First-principles data

formula, space group, theory, remark, bulk modulus [GPa]
Ag₃In₂Ge, P6/mmm, HISS, -, 67
V8NiPd3, C2/m, PBEsol, -, 213
Ta₂RhNiCu₂Al₂, P4̄m2, PBEsol, -, 200
MgSc₂O₄, Imma, HSE06, -, 165
Lu₃AgGa₂, P4/mmm, PET-OMat-S (machine-learned potential), doubtful: it relaxed to a cell whose proportions differ from the given one's by over 8%, 68
Sr₃Li₂Mg₂P₄, P3̄m1, HSE06, -, 52
MnWV₄, F4̄3m, MACE-MPA-0 (machine-learned potential), -, 153
Zn₂Ga₂Sn, P3̄m1, PBEsol, -, 48
Cu₂CdTiSTe₃, Cm, PBEsol, -, 60
Sc₂HfZn, P4/mmm, HSE06, -, 79
Bi₃SbSe₆, Pm, PET-MAD-S 1.6+D3(BJ) (machine-learned potential), -, 35
CsRbZnSe, F4̄3m, PET-OMat-S (machine-learned potential), -, 13